Computed values

UO2(O2)·2H2O (space group Pnma) by r²SCAN+rVV10 → magnetic moment 0.00 μB/atom
LiFe$_{2}$OF$_{5}$ (space group Cm) by PBE+U → highest magnetic moment on any atom 3.77 μ_B, magnetization 0.00 T, energy of the lowest non-ferromagnetic order relative to the ferromagnetic state -231 meV per magnetic atom
LiTbMgHg$_{4}$ (space group P4/nmm) by DFT-r2SCAN → mass density 11.08 g/cm³, signed distance to the hull of all other phases (positive above) 37 meV atom⁻¹, density of states at the Fermi level 0.27 per eV per atom
Rb$_{2}$PtBr$_{5}$ (space group I4/mmm) by DFT-r2SCAN → atomic volume 36.0 Å³ per atom
Cu$_{2}$VO$_{3}$(PO$_{4}$) (space group Cm) by DFT-r2SCAN → signed distance to the hull of all other phases (positive above) 7 meV atom⁻¹
Ba$_{2}$CoFe$_{2}$O$_{7}$ (space group P$\bar{4}$2$_{1}$m) by r²SCAN+U → mass density 4.73 g/cm³, signed distance to the hull of all other phases (positive above) 63 meV atom⁻¹
BaRh$_{2}$Sb$_{2}$ (space group I4/mmm) by r²SCAN+rVV10 → magnetic moment 0.00 μB/atom
Li$_{3}$YP$_{2}$ (space group P$\bar{3}$m1) by DFT-r2SCAN → shear modulus 56.2 GPa, tensile modulus 131 GPa
beta-LiVO(AsO$_{4}$) by r²SCAN+U → calculated E$_{g}$^dir 1.90 eV
La$_{2}$Ce$_{5}$O$_{10}$Te$_{2}$ (space group I4/mmm) by DFT-PBE → highest magnetic moment on any atom 0.46 μ_B, magnetization 0.07 T, spin polarization ratio at the Fermi energy (absolute value) 100 %, energy of the lowest non-ferromagnetic order relative to the ferromagnetic state 5 meV per magnetic atom
Th3As4 (space group I-43d) by DFT-r2SCAN → atomic volume 25.2 Å³ per atom
NaClO$_{4}$·H$_{2}$O (space group C2/c) by r²SCAN+rVV10 → atomic volume 11.7 Å³ per atom
(C2H6SBr)2(TeBr6) (space group P-1), species: HBr, start: crystal by r²SCAN+D4 → theoretical weight loss on complete HBr release 72.6 %
TlAlSi$_{2}$S$_{6}$ (space group P1) by r²SCAN+rVV10 → E$_{f}$ -0.90 eV atom⁻¹
HoGaAl (space group P$\bar{6}$m2) by DFT-r2SCAN → atomic volume 20.1 Å³ per atom
CsCr$_{2}$F$_{6}$ (space group P2$_{1}$2$_{1}$2$_{1}$) by r²SCAN+U → atomic volume 18.1 Å³ per atom